Ca2PtAu3Sn4 in P-4m2 | r2SCAN meta-GGA | electrons per atom (filled shells, Sn 5p): 3.1 | band centre from the Fermi level (filled shells, Sn 5p): -3.31 eV
RaCoO3 in P63/mmc, no. 194 | r2SCAN+U | electrons per atom (filled shells, Co 3d): 6.9 | band centre from the valence band top (filled shells, Co 3d): -3.80 eV | electrons per atom (filled shells, O 2p): 5.0 | band centre from the valence band top (filled shells, O 2p): -2.65 eV